Simulation summary

Crystal; Symmetry; Method; Result
MnFeAl4; P4/mmm, tetragonal; r2SCAN; formation energy -0.23 eV atom⁻¹
PbBeGeO4; P63; r2SCAN; mean atomic volume 13.6 Å³/atom